DFT results

monoclinic CDy₂O (C2/c)
functional: r²SCAN, with independent particles
film extinction coefficient at 193 nm: 1.27
film n at 193 nm: 2.23

hexagonal N₇ScSi₄Sr (P6₃mc)
functional: r²SCAN with the gap of HSE06, with independent particles
film extinction coefficient at 193 nm: 0.59
film n at 193 nm: 2.38

trigonal C₃HfNb₂ (P3̄m1)
functional: r²SCAN, with independent particles
film extinction coefficient at 193 nm: 2.27
film n at 193 nm: 2.13

rhombohedral Bi₂MgTe₄ (R3̄m)
functional: r²SCAN+rVV10 with the gap of HSE06, with independent particles
film extinction coefficient at 193 nm: 1.46
film n at 193 nm: 1.27